Computed values

1. SnZrSrBaO$_{6}$ [#216], (001) in-plane biaxial strain of -1.2%: DFT (PBEsol) density 6.391 g/cm³, mean distance to the nearest neighbour 2.209 Å, shortest distance from O to its first shell of neighbours 2.029 Å, longest distance from O to its first shell of neighbours 2.082 Å, strain normal to the (001) plane 0.706 %
2. TmFe2In [Fm-3m]: DFT (PBEsol) density 10.10 g/cm³, mean distance to the nearest neighbour 2.764 Å, lattice constant a 6.383 Å, mean distance from the Fe site to its 8 nearest neighbours 2.764 Å
3. CoPtGeSi [Pmn21]: r2SCAN meta-GGA density 10.52 g/cm³, mean distance to the nearest neighbour 2.348 Å, lattice constant a 3.493 Å, lattice constant b 5.336 Å, lattice constant c 6.011 Å, mean distance from the Co site to its 10 nearest neighbours 2.607 Å
4. K2GeWF12 [Cmmm]: DFT-LDA density 3.961 g/cm³, mean distance to the nearest neighbour 1.895 Å, lattice constant a 7.051 Å, lattice constant b 7.355 Å, lattice constant c 9.099 Å, mean distance from the Ge site to its 6 nearest neighbours 1.806 Å
5. GaAl$_{2}$As$_{3}$ [#119]: DFT (PBEsol) density 4.220 g/cm³, mean distance to the nearest neighbour 2.457 Å, lattice constant a 4.015 Å, lattice constant c 17.02 Å, mean distance from the Al site to its 4 nearest neighbours 2.458 Å
6. Co5C8 [F-43m]: DFT (PBEsol) density 4.640 g/cm³, mean distance to the nearest neighbour 1.783 Å, lattice constant a 8.239 Å, mean distance from the C site to its first shell of neighbours 1.777 Å
7. Al$_{2}$B$_{3}$N$_{5}$ [#160]: DFT (PBEsol) density 3.386 g/cm³, mean distance to the nearest neighbour 1.622 Å, lattice constant a 2.783 Å, lattice constant c 34.30 Å, mean distance from the Al site to its 4 nearest neighbours 1.805 Å
8. AlSc$_{2}$YN$_{4}$ [#6]: DFT (PBEsol) density 4.054 g/cm³, mean distance to the nearest neighbour 2.026 Å, lattice constant a 4.728 Å, lattice constant b 3.548 Å, lattice constant c 6.392 Å, β of the conventional cell 90.13 °